Task: estimate the PBEsol result for cubic Cd1 Sr1 in Pm-3m, No. 221 (+3.38% shear strain between [001] and [110]) (remark: doubtful: the k-mesh, or the interpolation on it, may be too coarse).
Answer: e-ph coupling constant 0.359

Task: estimate the PBEsol result for W.
Answer: e-ph coupling constant 0.299 and electron mean free path (EMFP) at 300 K 17.08 nm
Measurements on it find an electron–phonon coupling constant of 0.26 (femtosecond pump-probe reflectivity).